Task: estimate the HSE06 result for B2 rhodium aluminide (r2SCAN-optimized geometry).
Answer: mean Fermi velocity v_F 9.98 ×10⁵ m/s

Task: estimate the PBEsol on r2SCAN+rVV10 geometries result for a ferroelectric Pca2_1 Hf0.5Zr0.5O2(001) film sandwiched between Mo(110) electrodes under short-circuit conditions (8 cation planes thick, ordered alloy, bcc Mo strained to fit the film, abrupt single-domain model, polarization counted from cubic fluorite, with 1/2 O removed for each outermost cation at its top interface, polarized toward the top interface) (remark: not checked against measurements).
Answer: electron barrier shift ΔΦ_e at the upper interface (nonstoichiometric minus stoichiometric) -0.37 eV

Task: estimate the harmonic transition-state theory on RPBE//rev-vdW-DF2 result for the reaction Mo((CH3)3CN)2* + O* → Mo(CH3C(CH2)(CH3)N)((CH3)3CN)* + OH* on Mo(321).
Answer: lg(k_f/s⁻¹) at 200 °C, site-normalised, unit coverages 2.3, lg(k_f/s⁻¹) at 300 °C, site-normalised, unit coverages 4.1, lg(k_f/s⁻¹) at 400 °C, site-normalised, unit coverages 5.4 and log10 k_b (s⁻¹ per site, unit coverages) at 300 °C 0.9

Task: estimate the optB88-vdW//rev-vdW-DF2 result for SiH2OC(CH3)(CHC(CH3)(O))* → SiH2* + acac* on Ir(111) (acac: acetylacetonate) (remark: not checked against measurements; a pose with a barely broken bond is lower).
Answer: reaction energy with each species adsorbed separately 0.18 eV

Q: What does r2SCAN+rVV10 give for the reaction Ge-H* + BCl3 → Ge-BCl2* + HCl (ligand exchange on a hydrogen-ended surface) on H-saturated Ge(100)-(2×1) dimer surface, one H per dimer atom (1.28 nm² surface cell)?
A: The ZPE(TS) − ZPE(adsorbed state) is -0.07 eV, the ΔZPE of the transition state relative to the separated reactants is -0.06 eV, the ΔZPE_ads before reaction is 0.01 eV and the ZPE(separated products) − ZPE(separated reactants) is -0.04 eV.

Task: estimate the r2SCAN-D4/SMD//B3LYP-D4 with 12 explicit outer waters result for the reaction [Hf(OH)4(H2O)2] + C3H7NO2 ⇌ [Hf(C3H6NO2)(OH)3(H2O)] + 2 H2O in aqueous solution (ligand, in any protonation state: β-alaninate) (remark: not checked against measurements, and ωB97M-V/SMD's mean absolute error on binding constants is 1.8 log units).
Answer: log K_eq at 25 °C 0.0

Q: What does transition-state theory on HSE06-D3(BJ)//r2SCAN+rVV10 give for the reaction SnCl4(g) + H* → SnCl3* + HCl(g) (exchange with a surface group; the two bonds swap partners) at a surface Si atom on H-covered Si(110) (1.25 nm² cell) (remark: not checked against measurements)?
A: The log₁₀ of the rate of crossing the barrier from the gas, per free site, in s⁻¹, at p = 1 Torr and T = 400 °C is -8.2, the log₁₀ of the rate of crossing the barrier from the gas, per free site, in s⁻¹, at p = 1 Torr and T = 600 °C is -5.8, the log₁₀ of the rate of crossing the barrier from the gas, per free site, in s⁻¹, at p = 1 Torr and T = 800 °C is -4.2, the log₁₀ of the rate of crossing the barrier from the gas, per free site, in s⁻¹, at p = 1 Torr and T = 1000 °C is -3.1, the log10[k(400 °C)/s⁻¹], starting from the adsorbed state is -0.2 and the log10[k(600 °C)/s⁻¹], starting from the adsorbed state is 2.8.

Q: What does B2GP-PLYP-D3(BJ)//ωB97X-D3(BJ) give for dissociative ionization of gaseous InCl(NH3) by electron impact to give InCl + NH3⁺ + 2 e⁻ (remark: not checked against measurements)?
A: The thermochemical threshold E_th(0 K) is 10.49 eV.

Q: What does HISS give for H interstitial in 10:1:1 (In:Ga:Zn) amorphous In-Ga-Zn oxide (remark: a learned potential made the glass; not checked against measurements; in r2SCAN it would probably ionise first at some sites)?
A: The std. dev. of the lowest single-hop energy barrier over sites, H migration among metal sites, charge state -1 is 0.44 eV.

Task: estimate the B2GP-PLYP-D3(BJ)//ωB97X-D3(BJ) result for the gas-phase dissociation Ru(C6H6)(cod) → Ru(C6H6) + cod (cod: 1,5-cyclooctadiene) (remark: not checked against measurements).
Answer: dissociation energy at 0 K 4.17 eV

Q: What does LAK on r2SCAN geometries give for an O atom (bonded to 1 In and 3 Zn; 3.85 Å from the defect) at interstitial H (charge +1; as a hydroxyl; nearest metals Ga at 2.4 Å, Ga at 2.5 Å, In at 2.7 Å, Ga at 2.8 Å and In at 3.5 Å) in underdense amorphous InGaZnO4 of density 5.53 g/cm³ (remark: such values missed their lab check; a learned potential made the glass)?
A: The nuclear quadrupole coupling constant C_Q of ¹⁷O is -2.18 MHz.

Q: What does PBEsol give for a Fe(Co) center in cobalt monosilicide (P2_13) (remark: not checked against measurements; it's magnetic in only some functionals)?
A: The defect formation energy relative to the lowest-energy Fe site at the Co-rich limit where a native defect becomes spontaneous is 0.59 eV, the defect formation energy relative to the lowest-energy Fe site at the Si-rich limit where a native defect becomes spontaneous is 0.00 eV and the E_f − E_f,min for Fe sites at mid-range chemical potentials is 0.00 eV.

Task: estimate the PBE0-D3(BJ) result for the gas-phase reaction Hf(SiMe3)(OMe)3 → Hf(OMe)3 + SiMe3.
Answer: Hf-Si bond length to the leaving ligand in the reactant 2.746 Å, Σ(Wiberg-Mayer bond orders) to the leaving ligand 0.82, relaxed force constant (1/compliance constant) of the scissile bond 107 N/m, q_Bader(leaving ligand) in the reactant -0.41 e and bond snapping energy (electronic, unrelaxed fragments) 272 kJ/mol

Q: What does r2SCAN-D4//ωB97X-D3(BJ) give for gaseous TeMeCl (name: chloro(methyl)tellurium) (remark: not checked against measurements)?
A: The ionisation energy (vertical) is 8.22 eV, the AIE is 8.18 eV, the vertical EA is 0.48 eV, the EA (adiabatic) is 1.59 eV and the negative-ion vertical detachment energy is 2.47 eV.

Task: estimate the RPBE//rev-vdW-DF2 result for the reaction Ru(CH3C(O)CHC(CH2)O)(acac)(CO)2* → Ru(acac)(CO)2* + CH3C(O)CHC(CH2)O* on Ru(0001) (acac: acetylacetonate) (remark: this method puts whole depositions too far uphill).
Answer: reaction energy with each species adsorbed separately -0.52 eV

Q: What does RPBE on r2SCAN+rVV10 geometries give for a shorted ferroelectric capacitor with P4mm BaTiO3(001) meeting the terminal Co plane of CoAl(001) at both interfaces (17 cation layers, BaO-terminated, CsCl-type CoAl strained to match the film, abrupt interfaces, single domain) (remark: the same calculation in r2SCAN+rVV10 missed its lab check; sensitive to spin; carriers spilled into the film in r2SCAN+rVV10, so barriers and fields reflect a pinned band edge, not the interface; includes any change in the interface's bonding)?
A: The ferroelectric modulation of the electron barrier height (polarisation away from minus towards the electrode) is 0.65 eV.